formula	symmetry	system	theory	remark	surface energy [J/m^2]
NbTlI3Br3	R3, rhombohedral	(01-15) slab	r2SCAN+rVV10	-	0.1
LuAP	Ia-3, cubic	(100) slab	r2SCAN	may be polar	2.3
BeGeN2	Pna21	(210) surface	r2SCAN	-	2.3
WMoSe2S2	P-6m2	(11-28) surface	r2SCAN+rVV10	-	1.5
HgSr2As2	Cmc21, orthorhombic	(010) slab	r2SCAN+rVV10	-	0.8
Ga5PtCo4	P4/m, tetragonal	(201) slab	r2SCAN	-	1.6
PtSiS	P213	(302) surface	r2SCAN+D4	may be polar	1.7
aluminum perrhenate	R3, rhombohedral	(11-20) slab	r2SCAN	-	0.3
U8VMo2Tc	Pmmm	(021) surface	r2SCAN+rVV10	-	2.7
BeMgBN	P63/mmc, hexagonal	(20-23) slab	r2SCAN	-	1.9
BaRu2O8	C2/m	(22-1) surface	r2SCAN	-	0.1
CaTiO3	R3c	(10-14) surface	r2SCAN	-	1.3
Zr4N3	P4/mmm, tetragonal	(201) slab	r2SCAN	-	1.8
GaYBa2O5	P21/c, monoclinic	(001) slab	r2SCAN	-	0.9
ZnMgO2	Pmc21, orthorhombic	(010) slab	r2SCAN	-	1.2
InRu3Sc2	P-3m1, trigonal	(11-20) slab	r2SCAN	-	1.8